GaAlSbP (Pm) was studied in DFT-PBEsol, where its average distance between Sb and its 4 nearest neighbours equals 2.605 angstrom and its average distance between P and its 4 nearest neighbours equals 2.419 angstrom. Within hybrid DFT (HSE06), Li3SbO4 (P2/c) is found to have an average distance between Sb and its 4 nearest neighbours of 1.968 angstrom. Within DFT (r2SCAN), In6Al2Sb5PAs2 (Imm2) is found to have an average distance between Sb and its 4 nearest neighbours of 2.768 angstrom. Within DFT (r2SCAN), Ga4SbAs3 (Amm2) is found to have an average distance between Sb and its 4 nearest neighbours of 2.603 angstrom. In3GaAl4Sb3As5 (Pm) was studied in hybrid DFT (HSE06), where its average distance between Sb and its 4 nearest neighbours equals 2.675 angstrom and its average distance between As and its 4 nearest neighbours equals 2.564 angstrom. Within hybrid DFT (HSE06), Ga4Al2PSb3As2 (P1) is found to have an average distance between Sb and its 4 nearest neighbours of 2.635 angstrom. Be2Ge2PSb3 (C2) was studied in DFT (r2SCAN), where its average distance between Sb and its 4 nearest neighbours equals 2.548 angstrom. the strontium platinum antimonide SrPt4Sb6 (C2/c) was studied in DFT (r2SCAN), where its average distance between Sb and its 4 nearest neighbours equals 2.698 angstrom. Mg4Ga2BiSbN8 (Pm) was studied in DFT (r2SCAN), where its average distance between Sb and its 4 nearest neighbours equals 2.012 angstrom and its average distance between Bi and its 4 nearest neighbours equals 2.131 angstrom.